PBEsol predicts that a (100) film of HfZrZn4 (~8 Å thick ({11-20} of the parent hexagonal lattice)) has a WF of 4.48 eV.
MGGAC predicts that Ta3Mo2Rh (101) [P4/mmm] (9.1 Å thick layer) has a WF of 3.64 eV.
HSE06 gives Mg2TiAu3 (110) [P4/mmm] (4.5 Å thick layer) a WF of 3.91 eV.
vdW-DF2 predicts that a (101) film of NbIr (about 9 Å thick, with Mn for the outermost Nb) has a WF of 4.34 eV.
r2SCAN gives a (110) film of IrCu (thickness ≈ 8 Å, indexed as {110} in the underlying tetragonal cell, Ni substituted for the outermost Cu) (remark: doubtful) a WF of 5.18 eV.
HSE03 gives the (10-10) surface of AuCu2InSn4 [P-3m1] (11.3 Å film) a WF of 4.13 eV.
PBEsol predicts that Co2GaAl (110) [Fm-3m] (8.0 Å thick layer) has a WF of 4.95 eV.
PBEsol+SOC predicts that the (110) surface of FeCo4Al3 [P4/mmm] (4.0 Å film) has a WF of 4.75 eV.